{"formula": "Mo(CO)6/m-HfO2(001) (clean surface)", "case": "molecular adsorption, coverage 0.95 nm⁻²", "xc": "RPA@PBEsol//r2SCAN+rVV10", "remark": "not checked against measurements; the surface is metastable, as it has a lower form; a bond of the surface opens", "adsorption energy (negative if bound) [eV]": -2.03}
{"formula": "CH3 adsorbed on the Si-terminated NbSi2(10-12) surface pre-covered by 5.2 I nm⁻²", "case": "1.53 nm² of surface per periodic cell", "xc": "optB88-vdW//rev-vdW-DF2", "remark": "the same calculation in rev-vdW-DF2 missed its lab check on clean surfaces", "adsorption energy (negative if bound) [eV]": -2.59, "change in adsorption energy from the clean surface (positive if weaker) [eV]": -0.11}
{"formula": "SiH3Cl* on acac-precovered CoSi(100) (mixed Co–Si termination, 2.6 acac ligands/nm²)", "case": "1.56 nm² cell, acac: acetylacetonate", "xc": "RPBE//rev-vdW-DF2", "remark": "the same calculation in rev-vdW-DF2 missed its lab check on clean surfaces", "adsorption energy (negative if bound) [eV]": 0.33}
{"formula": "adsorption of CH4 on fluorinated wurtzite ZnO(0001) carrying 5.6 bridging F per square nanometre", "case": "molecular adsorption, coverage 0.92 nm⁻²", "xc": "HSE06-D3//r2SCAN+rVV10", "remark": "not checked against measurements; the slab has an unscreened polarization field", "adsorption energy (negative if bound) [eV]": -0.30}
{"formula": "adsorbed SiH3CH3 on the silicon-terminated (10-12) surface of TaSi2 already bearing 3.9 N(CH3)2 per square nanometer", "case": "1.53 nm² of surface per periodic cell", "xc": "rev-vdW-DF2", "remark": "this method missed its lab check on clean surfaces; an adsorbed state may be short-lived", "adsorption energy (negative if bound) [eV]": -0.28}
{"formula": "HCHO adsorbed on Cl-precovered Ru(0001) with 5.9 Cl atoms per nm²", "case": "1.02 nm² of surface per periodic cell", "xc": "optB88-vdW//rev-vdW-DF2", "remark": "the same calculation in rev-vdW-DF2 missed its lab check on clean surfaces", "adsorption energy (negative if bound) [eV]": -0.91, "change in adsorption energy from the clean surface (positive if weaker) [eV]": 0.45}
{"formula": "C6H6-precovered Mo(110) (1.7 C6H6 per nm²) with adsorbed N2H4", "case": "1.75 nm² of surface per periodic cell", "xc": "optB88-vdW//rev-vdW-DF2", "remark": "the same calculation in rev-vdW-DF2 missed its lab check on clean surfaces", "adsorption energy (negative if bound) [eV]": -1.37}
{"formula": "I* on Si-terminated Mo3Si(110) pre-covered with 11.8 Si nm⁻²", "case": "1.35 nm² of surface per periodic cell", "xc": "rev-vdW-DF2", "remark": "this method missed its lab check on clean surfaces; the surface itself rearranges", "adsorption energy (negative if bound) [eV]": -2.53, "change in adsorption energy from the clean surface (positive if weaker) [eV]": 0.03}
{"formula": "CH4 on alpha-Al2O3(1-102) bearing 4.1 singly coordinated OH and 4.1 bridging OH per nm²", "case": "molecular adsorption, coverage 0.82 nm⁻²", "xc": "RPBE-D3//r2SCAN+rVV10", "remark": "not checked against measurements", "adsorption energy (negative if bound) [eV]": -0.22}
{"formula": "SiH2I2/Ge(100)-(2×1) with OH and H on opposite ends of each dimer and every OH on the same side of the row", "case": "molecular adsorption, coverage 0.78 nm⁻²", "xc": "ωB97M-V//r2SCAN+rVV10", "remark": "not checked against measurements; at best metastable, as a reacted form is lower in r2SCAN+rVV10", "adsorption energy (negative if bound) [eV]": -0.72}
{"formula": "TaI5 adsorbed on Al-terminated Al3Ta(110) precovered with 17.2 H per nm²", "case": "1.4 nm² cell", "xc": "RPBE//rev-vdW-DF2", "remark": "the same calculation in rev-vdW-DF2 missed its lab check on clean surfaces; the surface itself rearranges; it may split as it lands; the search may have missed a lower arrangement of the layer; may include a further rebuilding of the surface", "adsorption energy (negative if bound) [eV]": -0.31}
{"formula": "AlH(CH3)2 on the Al/Co-terminated (110) surface of CoAl at an initial Cl coverage of 6.6 atoms nm⁻²", "case": "0.91 nm² of surface per periodic cell", "xc": "rev-vdW-DF2", "remark": "this method missed its lab check on clean surfaces", "adsorption energy (negative if bound) [eV]": -1.98}